elementary step SiH3CH2CHCH2* → SiH2CH2CHCH2* + H* at the Ni/Si-terminated (111) surface of NiSi by optB88-vdW//rev-vdW-DF2 (remark: the same calculation in rev-vdW-DF2 missed its lab check) → activation barrier from the adsorbed reactant 0.32 eV, energy of the transition state relative to the gas-phase reactant -1.44 eV
Si(100) 2×1 with both atoms of every dimer bearing one H, etch step (*Si)2(*SiH)SiF + HF(g) → (*Si)2SiF2 + *SiH2 (HF breaking the Si-Si dimer bond), 1.18 nm² cell by r2SCAN+rVV10 (remark: this method missed its lab check on barriers) → activation barrier (from the adsorbed state) 1.46 eV, transition-state energy (relative to the separated reactants) 1.08 eV, reverse barrier 2.67 eV
adsorbed layer of O atoms on Al-terminated Al3Ti(110), 1.4 nm² cell by rev-vdW-DF2 (remark: not checked against measurements) → mean formation energy per adsorbate (0.7 per nm², against O2(g)) -4.27 eV
amorphous HfO2 with 6.7 OH per 100 Å² of surface, bis(ethylcyclopentadienyl)ruthenium adsorbed on a full inhibitor layer of acetylacetone (enol) (bound by Hacac + OH* → C5H7O2* + H2O; 3.3 per nm²), less one molecule per cell,, 1.19 nm² cell by transition-state theory on HSE06-D3(BJ)//r2SCAN+rVV10 (remark: not checked against measurements; crowded by its periodic images; one patch of a glass that a learned potential made; with estimated vibrations) → Arrhenius activation energy of molecular desorption (250 °C) 0.76 eV, log10 of the rate constant of molecular desorption in s⁻¹ (150 °C) 9.1, log10 of the rate constant of molecular desorption in s⁻¹ (250 °C) 10.9, log10 of the rate constant of molecular desorption in s⁻¹ (350 °C) 12.0
LiTaO3 (R3c), LiNbO3-type structure, in tension along [0001], other stresses relaxed by HSE06 on r2SCAN geometries (remark: the same calculation in r2SCAN missed its lab check; in r2SCAN an instability sets in before the peak) → ideal tensile strength (estimated at r2SCAN's peak strain) 30.3 GPa
the gas-phase reaction Ru(PhEt)(C4H6) → Ru(PhEt) + butadiene, C4H6: butadiene, PhEt: ethylbenzene by a collision-limit estimate on r2SCAN-D4//PBE0-D3(BJ) (remark: not checked against measurements) → log10 of an upper bound on the high-pressure rate constant in s⁻¹ (200 °C) -18.7, log10 of an upper bound on the high-pressure rate constant in s⁻¹ (300 °C) -11.8, log10 of an upper bound on the high-pressure rate constant in s⁻¹ (400 °C) -7.0
clean RuAl(110) surface, Cr atom (in C5CrO5; bonded to 5 C and O, and to 2 Al of the surface) of reacted Cr(CO)6 (split into C5CrO5 (on Al and Ru) and CO (on Al and Ru)), coverage 1.00 per nm² by r2SCAN+rVV10 (remark: other products may be lower) → shortest bond length Cr-C 1.86 Å, longest bond length Cr-C 2.42 Å, bond length Cr-O 2.21 Å, shortest bond length Cr-Al (to the surface) 2.66 Å, longest bond length Cr-Al (to the surface) 2.72 Å, height above the adsorbate-free surface's top heavy atom 2.1 Å
amorphous indium gallium zinc oxide with an atomic ratio of In:Ga:Zn = 2:1:2, Ga atom (neighbours O at 1.84, 1.87 and 1.88 Å; nearest metal In at 3.03 Å; 1.68 Å from the defect) with the most spin in its sphere at an O vacancy (charge +1; the missing O was bonded to 2 Ga and 1 Zn; nearest metals Ga at 1.7 Å, Zn at 2.0 Å, Ga at 2.3 Å, Zn at 3.0 Å and In at 3.1 Å) by r2SCAN meta-GGA (remark: not checked against measurements; a learned potential made the glass; it may ionize in a larger cell; this method's Ga and In couplings were 30 to 70% too small in two measured radicals; the isotropic part lacks core polarization; this form is never the stable one in HSE06) → isotropic ⁶⁹Ga hyperfine coupling 2049 MHz, principal ⁶⁹Ga hyperfine value (smallest in size) 1987 MHz, principal ⁶⁹Ga hyperfine value (middle in size) 1990 MHz, principal ⁶⁹Ga hyperfine value (largest in size) 2170 MHz
β-Si3N4(0001) surface terminated with 6.0 OH nm⁻² and 6.0 NH nm⁻², reaction O-H* + Hf(NMe2)4 → O-Hf(NMe2)3* + HNMe2 (Hf(NMe2)4 = tetrakis(dimethylamido)hafnium) at a full inhibitor layer of bis(dimethylamino)dimethylsilane (bound by SiMe2(NMe2)2 + H* → SiC4H12N* + C2H7N; 2.0 per nm²), less one molecule per cell,, 1.50 nm² cell, gas at 10 Pa by transition-state theory on r2SCAN+rVV10 (remark: not checked against measurements; an unconfirmed saddle; the separated products may be too high; the slab has a lower form; with estimated vibrations) → log10 of the net rate per site in s⁻¹, ignoring competing reactions (150 °C) 4.1, log10 of the net rate per site in s⁻¹, ignoring competing reactions (250 °C) 4.1, log10 of the net rate per site in s⁻¹, ignoring competing reactions (350 °C) 4.0
free-standing rutile (P42/mnm) TiO2(001) slab with 10 cation layers, 2×2 cell, with 4 H2O taken up on each face per 84 Å² cell by r2SCAN+rVV10 (remark: not checked against measurements; sensitive to the arrangement of H; the k-mesh can miss a band edge) → ionisation energy (mean of both faces) 6.72 eV, electron affinity (mean of both faces) 4.21 eV, theoretical band gap (counting any surface states) 2.52 eV
dissociation of adsorbed cyclo[C(CH2CH3)(SiH)CHCHCHCH] into adsorbed EtCp and SiH on the Ni-terminated δ-Ni2Si(100) surface (lattice parameters b < a < c) by RPBE//rev-vdW-DF2 (remark: not checked against measurements) → reaction energy (each species adsorbed separately) -0.16 eV
PtAl2 (Fm-3m), F at a vacancy trap on the Al sublattice, F next to 2 Al, one Pt atom moved from its own site to a site of Al by r2SCAN meta-GGA (remark: not checked against measurements; a lower, broken-up form of the interstitial isn't counted) → binding energy of interstitial F to the vacancy (positive if they attract, without zero-point energy) 0.97 eV, binding energy of interstitial F to the vacancy (positive if they attract, with zero-point energy) 0.98 eV
the gas-phase dissociation AsHMe → AsMe + H by ωB97M-V//ωB97X-D3(BJ) (remark: not checked against measurements) → bond dissociation energy at 0 K 2.89 eV
amorphous indium gallium zinc oxide with an atomic ratio of In:Ga:Zn = 10:1:1, O atom (bonded to 3 In and 1 Zn; 3.56 Å from the defect) (the higher in coupling of 2 such) at an O vacancy (charge +2; the missing O was bonded to 3 In; nearest metals In at 2.4 Å, In at 2.6 Å, In at 2.9 Å, In at 2.9 Å and Zn at 3.2 Å) by HSE06 on r2SCAN geometries (remark: such values missed their lab check; a learned potential made the glass) → quadrupole coupling C_Q of ¹⁷O 3.81 MHz
ligand exchange reaction [In(H2O)6]³⁺ + C3H6NO2⁻ → [In(C3H7NO2)(OH)(H2O)4]²⁺ + H2O in water, ligand, in any protonation state: β-alaninate by PBE0-D3(BJ)/SMD//B3LYP-D4 with 12 explicit outer waters (remark: the same calculation in ωB97M-V/SMD missed its lab check; the method's mean absolute error on like measurements is 2.2 log units) → log10 of the binding constant at 25 °C 9.7
4H-SiC (P63mc), O on C's site next to a vacancy of Si, on the hexagonal site of C and the quasi-cubic site of Si, net spin 1 μB at charge +1 and 2 μB at charge 0 by DD-r2SCAN + one-dimensional multiphonon theory with HSE06 coupling (remark: may be a broken-symmetry spin state; other routes probably dominate; such values missed their lab check badly, and real capture can be far faster) → direct multiphonon capture cross-section at 300 K (hole capture at charge 0) 1.2e-20 cm²
yttrium-doped AlN, rocksalt phase, doping level 25% of cation sites, stress-free, one quasi-random Al36Y12N48 cell by DFT (PBEsol) (remark: the same calculation in r2SCAN+rVV10 missed its lab check) → energy relative to the wurtzite phase 255.5 meV per formula unit
second transition state in the aqueous cleavage of the P-O bond of PH(O)(OCH2CH3)-OCH2CH3 by OH⁻, 3 further explicit waters, etchant at 1 mol/L, associative path; at this point: P-O breaks and 2 H transfers by ωB97M-V/SMD//B3LYP-D4 → P-O Wiberg bond order (bond to the leaving group) 0.27, intrinsic atomic orbital charge on the central P 1.92 e, intrinsic atomic orbital charge on the leaving O -0.72 e
a free-standing (112) film of 8 cation layers cut from tetragonal (P42/nmc) ZrO2, indexed on a 3.6 × 3.6 × 5.2 Å cell, with 1 × (O replaced by 2 F) on each face per 37 Å² cell by r2SCAN on r2SCAN+rVV10 geometries (remark: not checked against measurements) → energy of the crystal that it was cut from relative to the bulk monoclinic (P21/c) phase 79.8 meV per cation
Os (P6_3/mmc), free-standing [2-1-10] nanowire (d = 1.23 nm), 23 atoms per repeat by r2SCAN meta-GGA (remark: magnetic here, unlike the bulk, perhaps spuriously; functionals differ widely on its moments; its moments gain little, and may vanish with more k-points) → largest atomic magnetic moment 0.26 μB, lowest atomic magnetic moment (negative if opposed to the largest) -0.07 μB, net sum of the atomic magnetic moments (per 23-atom cell) 0.68 μB
Ti–Pd pair (neutral atoms, isolated), lowest electronic state found, classical scattering by the repulsive part of the potential, by centre-of-mass energy by scalar-relativistic CCSD(T) (remark: not checked against measurements) → momentum-transfer cross section (at 100 eV) 3.81 Å², momentum-transfer cross section (at 300 eV) 2.42 Å², momentum-transfer cross section (at 1000 eV) 1.36 Å², momentum-transfer cross section (at 3000 eV) 0.702 Å²
rearranged form of amorphous Al2O3 with F, after adsorbing 1.8 HF per nm², reaction HF(g) → HF(surface, split or whole), 1.11 nm² cell by RPBE//r2SCAN+rVV10 (remark: not checked against measurements; a rebuilt layer, which a real surface needn't reach; one patch of a glass that a learned potential made) → mean reaction energy (from zero up to this coverage) -1.06 eV, mean reaction energy (from 0.9 per nm² up to this coverage) -0.86 eV
amorphous phase of InGaZnO4 (270 K/ps quench), Ga atom (neighbours O at 1.82, 1.82, 1.84 and 1.92 Å; nearest metal In at 3.01 Å; 5.07 Å from the defect) at an O vacancy holding one H (charge 0; as H on metal; the missing O was bonded to 2 In and 2 Zn; nearest metals Zn at 1.9 Å, In at 2.0 Å, In at 2.5 Å, Zn at 2.8 Å and In at 3.5 Å) by r2SCAN meta-GGA (remark: a learned potential made the glass; this form is never the stable one in HSE06) → net s spin on the atom (in its PAW sphere) 0.001 electrons, net p spin on the atom (in its PAW sphere) 0.001 electrons, net d spin on the atom (in its PAW sphere) 0.001 electrons
clean TiN(100) surface, reaction MoCl5 → MoCl5* (between the inhibitors) at a full inhibitor layer of benzotriazole (bound by benzotriazole → C6H4N3* + ½ H2; 5.0 per nm²), less one molecule per cell,, 1.78 nm² cell by r2SCAN+rVV10 (remark: not checked against measurements; its electronic state is in doubt; the adsorbed precursor is ionized, so this holds only at about one per cell; the top may be a constrained point on the way into the layer) → activation barrier (from the adsorbed state) 1.31 eV
amorphous Ga-Zn-O with Ga:Zn = 5:1, Ga atom (bonded to 4 O; 3.56 Å from the defect) at interstitial H (charge -1; as H on metal; nearest metals Zn at 1.7 Å, Ga at 1.7 Å, Zn at 3.1 Å, Ga at 3.2 Å and Zn at 3.2 Å) by r2SCAN meta-GGA (remark: such values missed their lab check; a learned potential made the glass; usually not the lowest form at this charge; includes a lasting rearrangement of the glass; the sign means little, as η is near 1) → quadrupole coupling C_Q of ⁷¹Ga 15.3 MHz, field-gradient asymmetry η 0.96
aqueous conversion of [Nb(O2)2(OH)(H2O)3] (distorted dodecahedral, singlet, ligand bound by 4 O) to [Nb(HO2)(O2)(OH)2(H2O)2] (pentagonal bipyramidal, singlet, ligand bound by 3 O, protonated at O), balanced by liquid water; ligand, in any protonation state: peroxide by r2SCAN-D4/SMD//B3LYP-D4 with no outer waters (remark: not checked against measurements) → standard Gibbs energy change at 25 °C 16.3 kJ/mol
AlN, interstitial hydrogen atom (H_{i}), net spin 0 μB at charge +1 and 1 μB at charge 0, in a metastable form at charge +1 by HISS (remark: one charge is never the lowest (negative U); this method missed its lab check) → transition level above valence band (+1/0) 4.55 eV, transition level below conduction band (+1/0) 2.07 eV
dissociative electron capture by gaseous ReBr3 to give ReBr2⁻ and atomic bromine by B2GP-PLYP-D3(BJ)//ωB97X-D3(BJ) (remark: not checked against measurements) → thermochemical threshold energy at 0 K 0.50 eV
Cu (111), bare, inhibitor layer of thiophene (bound by thiophene → C4H3S* + ½ H2), 1.48 nm² cell by rev-vdW-DF2//r2SCAN+rVV10 (remark: r2SCAN+rVV10 missed its lab check on layers' densities and losses) → reaction energy per added molecule (from 0 to 0.7 per nm²) 0.07 eV, reaction energy per added molecule (from 0.7 to 1.3 per nm²) -0.01 eV, reaction energy per added molecule (from 1.3 to 2 per nm²) -0.07 eV, reaction energy per added molecule (from 2 to 2.7 per nm²) 0.00 eV, reaction energy per added molecule (from 2.7 to 3.4 per nm²) -0.01 eV, reaction energy per added molecule (from 3.4 to 4 per nm²) 0.01 eV
Dy2O3 (Ia-3), silicon-for-oxygen substitution (Si_{O}) by DD-RSH-CAM (remark: this charge state isn't settled) → distance from the Si atom to its nearest neighbour, O (charge +6) 1.60 Å, displacement of the Si atom from the lattice site (charge +6) 2.35 Å, distance from the Si atom to its nearest neighbour, O (charge +5) 1.61 Å, displacement of the Si atom from the lattice site (charge +5) 2.41 Å, distance from the Si atom to its nearest neighbour, O (charge +4) 1.65 Å, displacement of the Si atom from the lattice site (charge +4) 2.37 Å
gaseous disilane (Si2H6), Si atom (bonded to 3 H and Si; one of 2 alike), isolated molecule by r2SCAN ΔSCF on r2SCAN+rVV10 geometries → core-level Si 2p3/2 binding energy (from the vacuum level, calibrated to one measured line) 106.58 eV, core-level Si 2p3/2 binding-energy shift (relative to Si bonded to 4 H in gaseous SiH4) -0.52 eV, initial-state part of the Si 2p3/2 shift (relative to Si bonded to 4 H in gaseous SiH4) 0.03 eV, final-state (screening) part of the Si 2p3/2 shift (relative to Si bonded to 4 H in gaseous SiH4) -0.55 eV
AlCl3 adsorbed on fluorinated β-Ga2O3(010) with 2.9 terminal and 8.7 bridging F per nm², coverage 0.73 per nm², intact by rev-vdW-DF2//r2SCAN+rVV10 (remark: not checked against measurements; counts from the monomer, though the vapour can be largely dimers; the surface is metastable, as it has a lower form) → adsorption energy (negative if bound) -2.16 eV